ferroelectric orthorhombic HfO2, N-F pair (N(O)–F(O)), charge -1, spin 1/2, on the O site with 3 Hf at a mean 2.10 Å and the O site with 4 Hf at a mean 2.18 Å, about C1 symmetry, nucleus: Hf with 6 O at 2.07 to 2.42 Å and 1 F at 2.15 Å, with the most spin
functional: PBEsol on HSE06 geometries
remark: this charge is never the stable one; the electron may be partly the host's own
net spin on the atom (in its Voronoi cell): 0.227 electrons

hexagonal La2O3 (P-3m1), Al on La's site next to Y on La's site, charge +1, spin 1/2, about C1 symmetry, nucleus: La with 7 O at 2.33 to 3.17 Å, 3.17 Å from the atom with the most spin
functional: hybrid DFT (HSE06)
remark: a lower, rearranged state exists
net spin on the atom (in its Voronoi cell): 0.000 electrons
net p spin on the atom (in its PAW sphere): 0.001 electrons
net d spin on the atom (in its PAW sphere): -0.001 electrons